Simulation summary

Formula	Case	Functional	Remark	Slab ε_LUMO referenced to the vacuum level (after the step, any evolved gas removed) [eV]
α-cristobalite SiO2(101) surface with 4.9 single silanol groups/nm²	reaction O-H* + Sn(OMe)4 → O-Sn(OMe)3* + MeOH (first ligand exchange), 1.63 nm² surface cell	HSE06-D3(BJ)//r2SCAN+rVV10	-	-2.50
H-terminated Si(100)-(2×1) with one H per dimer atom	reaction Si-H* + SiH2(NMe2)2 → Si-SiH2(NMe2)* + HNMe2 (ligand exchange on a hydrogen-ended surface), 1.18 nm² surface cell	HSE06-D3(BJ)//r2SCAN+rVV10	its k-points omit Γ, so the gap may be too wide	-3.12
hydroxylated α-Al2O3(0001) surface with 15.3 nm⁻² of bridging OH	reaction O-H* + O-Ti(OH)3* → (O)2Ti(OH)2* + H2O (condensation; following O-H* + TiCl4 → O-TiCl3* + HCl and then O-TiCl3* + H2O → O-TiCl2(OH)* + HCl and then O-TiCl2(OH)* + H2O → O-TiCl(OH)2* + HCl and then O-TiCl(OH)2* + H2O → O-Ti(OH)3* + HCl; the grafted Ti is bonded to one O and two OH of the surface), 1.37 nm² surface cell	HSE06-D3(BJ)//r2SCAN+rVV10	-	-1.19
Ge-terminated Si(001)-2×1, otherwise clean	reaction Ga(C2H5)2* → GaC2H5* + H* + C2H4(g) (β-hydride elimination; the group's β H atom goes to a surface Ge atom that is three or more bonds from its site) at the two atoms of one dimer (Ge-Ga(C2H5)2 and Ge-H), 2.36 nm² surface cell	r2SCAN+rVV10	its k-points omit Γ, so the gap may be too wide; the surface rearranged as it relaxed	-4.21